formula & system & functional & remark & Ge 2p core-level shift relative to the same atom in the defect-free structure [eV] \\
\hline
GeO₂/Ge(001) stack & Ge atom (bonded to 3 Ge at 2.49 to 2.50 Å; 3.9 Å from the defect's centre; 0.6 Å into the Ge from the interface) at interstitial H (charge -1; 2.6 Å into the amorphous GeO2 from the interface) in a stack & HSE06 ΔSCF & atoms' shifts narrowly missed their lab check; one small model of the interface; atoms move off their sites; the H stays a proton, with its electrons on the stack's own atoms & -1.73 \\